With r2SCAN meta-GGA, we obtain for YRhCu4 (space group F-43m) a net spin moment of 0.00 Bohr magnetons per atom. Calculations on Sc3PbH (space group Pm-3m) with r2SCAN+rVV10 yield a density ρ of 6.16 g/cm^3, a signed distance to the hull of all other phases (positive above) of 76 meV atom⁻¹, a cohesive energy (E_coh) of 4.10 eV per atom and a DOS(E_F) of 0.60 per eV per atom. Calculations on K2SrBr3Cl (space group P-4, tetragonal) with r2SCAN meta-GGA yield a density ρ of 3.36 g/cm^3 and a cohesive energy (E_coh) of 3.49 eV per atom. With RPBE, we obtain for Tm3Co11B4(0001) surface (space group P6/mmm, hexagonal) a RPBE-calculated nitrogen adsorption energy ΔE_N* of -1.07 eV, a RPBE-calculated oxygen adsorption energy ΔE_O* of -1.18 eV and a difference in energy of adsorption (N minus O) at the GGA-RPBE level of 0.11 eV. Calculations on the HO–Si–Si(O)–SH dimer structure (applied strain: +0.5%) with DFT (PBE) yield a strain and steric energy of 0.87 eV per dimer and an ionization potential (IP) of 4.83 eV. Calculations on TlInO2Br2 (space group P2/c, monoclinic) with HSE06 hybrid DFT yield a computed band gap of 2.26 eV. With r2SCAN, we obtain for GaP:Be (N_Be = 10^17.9 cm⁻³, T_growth = 850 °C, anion share = 0.7) a log10 p (cm^-3) of 17.82, a log10 of the number of compensating elementary charges per cm³ of 12.57 and a dopant supersaturation of -0.754 eV. With r2SCAN meta-GGA, we obtain for Bi2ThO5 (space group R-3m, rhombohedral) a cell volume per atom of 15.1 A^3/atom. With DFT (PBE), we obtain for CsCl-type YIn a density ρ of 6.33 g/cm^3, a signed distance to the hull of all other phases (positive above) of -20 meV atom⁻¹, a cohesive energy (E_coh) of 3.76 eV per atom and a DOS(E_F) of 0.54 per eV per atom. Calculations on the point defect He_i in Ti4GaSi7 (space group I-4m2, tetragonal) with r2SCAN meta-GGA yield a binding energy of a single interstitial He atom of -3.95 eV, an excess volume of the cell with one added He atom over the pristine cell of 9.8 Å^3 and a change in total magnetization of the cell upon insertion of one He atom of 0.00 μ_B. Calculations on the (001) surface of CaLaSi2 (space group Pmmn) with r2SCAN meta-GGA yield a vacuum work function of 1.93 eV. With r2SCAN+rVV10, we obtain for Na8HgCd3Br16(001) surface (space group Pm, monoclinic) a semi-local DFT ionization potential (IP) of 7.76 eV and an electron affinity (semilocal DFT) of 5.46 eV.